First-principles data

Formula  Symmetry  System  Functional  Result
In4AsN3  P-43m  -  PBE  G_VRH 37.50 GPa; Hill-averaged Young's modulus 99.06 GPa; elastic stiffness coefficient c11 124.7 GPa; elastic stiffness coefficient c12 75.97 GPa; elastic stiffness coefficient c44 50.07 GPa; Poisson's ratio (Voigt–Reuss–Hill average) 0.321
MgTiGeO5  Amm2  +4.5% biaxial strain parallel to (100)  HSEsol  calculated energy band gap 3.85 eV